[GGA-PBE] Bi4Ti3O12 (bismuth titanate) (C2/m), +1.6% biaxial strain in the (001) plane, other dimensions held: CBM effective mass = 0.66 m0